Computed values

Within harmonic phonons (r²SCAN, with PBEsol+U's Born charges), AcFeMnO12Sr3Ti2 [No. 141] is found to have a min. optical phonon freq. at Γ (DFT-r2SCAN, neg. if imag.) of -19 cm^-1, a r2SCAN maximum zone-center phonon frequency without the nonanalytic correction of 803 cm^-1, a softest cell-doubling zone-boundary phonon in r2SCAN (imaginary frequencies given as negative) of 54 cm^-1, a largest imaginary phonon frequency (r2SCAN, given as negative, 0 if none) of -19 cm^-1 and a highest r2SCAN phonon frequency of 804 cm^-1.

Within r²SCAN+rVV10, harmonic, KS9 [No. 4] is found to have a min. optical phonon freq. at Γ (DFT-r2SCAN, neg. if imag.) of 7 cm^-1, a r2SCAN maximum zone-center phonon frequency without the nonanalytic correction of 502 cm^-1, a softest cell-doubling zone-boundary phonon in r2SCAN (imaginary frequencies given as negative) of -5 cm^-1 and a highest r2SCAN phonon frequency of 503 cm^-1.

Within r²SCAN, harmonic, Sr4H2O3 [R-3m] is found to have a min. optical phonon freq. at Γ (DFT-r2SCAN, neg. if imag.) of 69 cm^-1, a r2SCAN maximum zone-center phonon frequency without the nonanalytic correction of 1071 cm^-1, a softest cell-doubling zone-boundary phonon in r2SCAN (imaginary frequencies given as negative) of 32 cm^-1, a largest imaginary phonon frequency (r2SCAN, given as negative, 0 if none) of 0 cm^-1, a highest r2SCAN phonon frequency of 1120 cm^-1 and a mean vibrational frequency from the r²SCAN functional of 355 cm^-1.

SrPdC4 [P6/mmm] was studied in r²SCAN, harmonic, where its min. optical phonon freq. at Γ (DFT-r2SCAN, neg. if imag.) equals 43 cm^-1, its r2SCAN maximum zone-center phonon frequency without the nonanalytic correction equals 1419 cm^-1, its softest cell-doubling zone-boundary phonon in r2SCAN (imaginary frequencies given as negative) equals 19 cm^-1, its largest imaginary phonon frequency (r2SCAN, given as negative, 0 if none) equals 0 cm^-1, its highest r2SCAN phonon frequency equals 1575 cm^-1 and its mean vibrational frequency from the r²SCAN functional equals 630 cm^-1.

Within r²SCAN, harmonic, Be3N10Si5Zn2 [No. 82] is found to have a min. optical phonon freq. at Γ (DFT-r2SCAN, neg. if imag.) of 167 cm^-1, a r2SCAN maximum zone-center phonon frequency without the nonanalytic correction of 960 cm^-1, a softest cell-doubling zone-boundary phonon in r2SCAN (imaginary frequencies given as negative) of 125 cm^-1, a largest imaginary phonon frequency (r2SCAN, given as negative, 0 if none) of 0 cm^-1, a highest r2SCAN phonon frequency of 1056 cm^-1 and a mean vibrational frequency from the r²SCAN functional of 572 cm^-1.

Within r²SCAN, harmonic, CsCuZrSe3 [Cmcm] is found to have a min. optical phonon freq. at Γ (DFT-r2SCAN, neg. if imag.) of 17 cm^-1, a r2SCAN maximum zone-center phonon frequency without the nonanalytic correction of 230 cm^-1, a softest cell-doubling zone-boundary phonon in r2SCAN (imaginary frequencies given as negative) of 1 cm^-1, a largest imaginary phonon frequency (r2SCAN, given as negative, 0 if none) of 0 cm^-1, a highest r2SCAN phonon frequency of 245 cm^-1 and a mean vibrational frequency from the r²SCAN functional of 125 cm^-1.

Co16Lu15Ni17 [No. 216] was studied in r²SCAN, harmonic, where its min. optical phonon freq. at Γ (DFT-r2SCAN, neg. if imag.) equals 30 cm^-1, its r2SCAN maximum zone-center phonon frequency without the nonanalytic correction equals 289 cm^-1, its softest cell-doubling zone-boundary phonon in r2SCAN (imaginary frequencies given as negative) equals 6 cm^-1, its largest imaginary phonon frequency (r2SCAN, given as negative, 0 if none) equals 0 cm^-1, its highest r2SCAN phonon frequency equals 289 cm^-1 and its mean vibrational frequency from the r²SCAN functional equals 156 cm^-1.

Hf3N4 [No. 166] was studied in r²SCAN, harmonic, where its min. optical phonon freq. at Γ (DFT-r2SCAN, neg. if imag.) equals 51 cm^-1, its r2SCAN maximum zone-center phonon frequency without the nonanalytic correction equals 810 cm^-1, its softest cell-doubling zone-boundary phonon in r2SCAN (imaginary frequencies given as negative) equals 41 cm^-1, its largest imaginary phonon frequency (r2SCAN, given as negative, 0 if none) equals 0 cm^-1, its highest r2SCAN phonon frequency equals 810 cm^-1 and its mean vibrational frequency from the r²SCAN functional equals 363 cm^-1.

Within r²SCAN, harmonic, CrSi2-type Ge2Nb is found to have a min. optical phonon freq. at Γ (DFT-r2SCAN, neg. if imag.) of 104 cm^-1, a r2SCAN maximum zone-center phonon frequency without the nonanalytic correction of 260 cm^-1, a softest cell-doubling zone-boundary phonon in r2SCAN (imaginary frequencies given as negative) of 71 cm^-1, a largest imaginary phonon frequency (r2SCAN, given as negative, 0 if none) of 0 cm^-1, a highest r2SCAN phonon frequency of 273 cm^-1 and a mean vibrational frequency from the r²SCAN functional of 178 cm^-1.

BaO6Ta2 [No. 193] was studied in r²SCAN, harmonic, where its min. optical phonon freq. at Γ (DFT-r2SCAN, neg. if imag.) equals 19 cm^-1, its r2SCAN maximum zone-center phonon frequency without the nonanalytic correction equals 774 cm^-1, its softest cell-doubling zone-boundary phonon in r2SCAN (imaginary frequencies given as negative) equals 22 cm^-1, its largest imaginary phonon frequency (r2SCAN, given as negative, 0 if none) equals 0 cm^-1, its highest r2SCAN phonon frequency equals 774 cm^-1 and its mean vibrational frequency from the r²SCAN functional equals 350 cm^-1.

BaO6PbScTa [No. 160] was studied in r²SCAN, harmonic, where its min. optical phonon freq. at Γ (DFT-r2SCAN, neg. if imag.) equals 49 cm^-1, its r2SCAN maximum zone-center phonon frequency without the nonanalytic correction equals 822 cm^-1, its softest cell-doubling zone-boundary phonon in r2SCAN (imaginary frequencies given as negative) equals 28 cm^-1, its largest imaginary phonon frequency (r2SCAN, given as negative, 0 if none) equals 0 cm^-1, its highest r2SCAN phonon frequency equals 825 cm^-1 and its mean vibrational frequency from the r²SCAN functional equals 294 cm^-1.

Bi3SbSe6 [P21/m] was studied in r²SCAN+rVV10, harmonic, where its min. optical phonon freq. at Γ (DFT-r2SCAN, neg. if imag.) equals 15 cm^-1, its r2SCAN maximum zone-center phonon frequency without the nonanalytic correction equals 205 cm^-1, its softest cell-doubling zone-boundary phonon in r2SCAN (imaginary frequencies given as negative) equals 8 cm^-1, its largest imaginary phonon frequency (r2SCAN, given as negative, 0 if none) equals 0 cm^-1, its highest r2SCAN phonon frequency equals 208 cm^-1 and its mean vibrational frequency from the r²SCAN functional equals 105 cm^-1.

HfGe2O6 [C2/c] was studied in r²SCAN, harmonic, where its min. optical phonon freq. at Γ (DFT-r2SCAN, neg. if imag.) equals 57 cm^-1, its r2SCAN maximum zone-center phonon frequency without the nonanalytic correction equals 979 cm^-1, its softest cell-doubling zone-boundary phonon in r2SCAN (imaginary frequencies given as negative) equals 13 cm^-1, its largest imaginary phonon frequency (r2SCAN, given as negative, 0 if none) equals 0 cm^-1, its highest r2SCAN phonon frequency equals 996 cm^-1 and its mean vibrational frequency from the r²SCAN functional equals 404 cm^-1.

Ni [No. 194] was studied in r²SCAN, harmonic, where its min. optical phonon freq. at Γ (DFT-r2SCAN, neg. if imag.) equals 107 cm^-1, its r2SCAN maximum zone-center phonon frequency without the nonanalytic correction equals 294 cm^-1, its softest cell-doubling zone-boundary phonon in r2SCAN (imaginary frequencies given as negative) equals -146 cm^-1, its largest imaginary phonon frequency (r2SCAN, given as negative, 0 if none) equals -146 cm^-1 and its highest r2SCAN phonon frequency equals 307 cm^-1.

Within r²SCAN, harmonic, Co16Al15B [Fm-3m] (element: B) is found to have a min. optical phonon freq. at Γ (DFT-r2SCAN, neg. if imag.) of 150 cm^-1, a r2SCAN maximum zone-center phonon frequency without the nonanalytic correction of 445 cm^-1, a softest cell-doubling zone-boundary phonon in r2SCAN (imaginary frequencies given as negative) of 95 cm^-1, a largest imaginary phonon frequency (r2SCAN, given as negative, 0 if none) of 0 cm^-1, a highest r2SCAN phonon frequency of 445 cm^-1 and a mean vibrational frequency from the r²SCAN functional of 281 cm^-1.

Within harmonic phonons (r²SCAN, with PBEsol's Born charges), GdPaO4 [I41/amd] is found to have a min. optical phonon freq. at Γ (DFT-r2SCAN, neg. if imag.) of 120 cm^-1, a r2SCAN maximum zone-center phonon frequency without the nonanalytic correction of 653 cm^-1, a softest cell-doubling zone-boundary phonon in r2SCAN (imaginary frequencies given as negative) of 71 cm^-1, a largest imaginary phonon frequency (r2SCAN, given as negative, 0 if none) of 0 cm^-1, a highest r2SCAN phonon frequency of 653 cm^-1 and a mean vibrational frequency from the r²SCAN functional of 317 cm^-1.